Computed values

When CdGeTe₂ (space group Pnma, No. 62) is calculated with r2SCAN+rVV10, the mass density is 5.60 g/cm³, the ΔE vs. competing phases is 91 meV per atom and the E_coh per atom is 2.79 eV/atom.
We ran r²SCAN on ordered Ge₀.₅Si₀.₅As (space group Cm, No. 8) and found that its mass density is 3.81 g/cm³, its ΔE vs. competing phases is 47 meV per atom and its E_coh per atom is 3.61 eV/atom.
When ThRu4Sb12 (space group Im-3) is calculated with r²SCAN, the mass density is 8.61 g/cm³, the ΔE vs. competing phases is -11 meV per atom and the E_coh per atom is 4.00 eV/atom.
When LiMgAl₆ (space group Fm3̄m, No. 225) is calculated with GGA-PBEsol, the mass density is 2.39 g/cm³, the ΔE vs. competing phases is 11 meV per atom and the DOS at the Fermi level is 0.38 per eV per atom.